Computed values

Crystal; Space group; System; Functional; Remark; Result
LiTlHg₂I₆; #148; -; r²SCAN+rVV10; -; highest Hg NQR frequency 242 MHz
AgInS2; Pna21; interstitial In, in the growth that favours it most; r²SCAN with HSE06 band edges; -; charge-state +3 formation energy (E_F at the VB maximum) -0.80 eV
AgAuTeSe₃; #11; -; r²SCAN with spin–orbit coupling; The undoped crystal's own electrons and holes change the coefficient by 10 μV/K or more up to 10¹⁹ per cm³ at 300 K, up to 10²⁰ at 600 K and up to 10²⁰ at 900 K, and the second set's often at heavier doping and lower temperature too. Those values hang on the overlap, and on giving electrons and holes the same relaxation time. r2SCAN can close a real gap. HSE06 gives these bands a gap of 0.28 eV; undoped Seebeck coefficient along the second-best conducting direction at 900 K 65 μV K⁻¹
Ca₅SbP₂; #140; -; hybrid DFT (HSE06); -; "calculated E_g (direct) 0.99 eV; calculated band gap including spin-orbit coupling 0.79 eV"
C₄H₄Li₂O₆; #20; 300 K; r²SCAN+rVV10; -; "percentage share of four-phonon interactions in the scattering of heat-conducting phonons 11; percentage of κ_lat carried by phonon coherences 8"
α-PbO2-type SnO2; Pbcn; interstitial O; r²SCAN with HSE06 band edges; -; donor ionization energy (1+/0) 1.67 eV
BaSr₄Ca₂; #12; -; DFT (r2SCAN); -; Ba–Ba nearest-neighbor distance 4.27 Å
K₃Cu₃P₂; #166; holes; HSE06 with spin–orbit coupling; -; "thermopower S with 1e+18 carriers/cm³ at room temperature 661 μV K⁻¹; thermopower S with 1e+19 carriers/cm³ at room temperature 463 μV K⁻¹; thermopower S with 1e+20 carriers/cm³ at room temperature 270 μV K⁻¹; thermopower S with 1e+21 carriers/cm³ at room temperature 108 μV K⁻¹"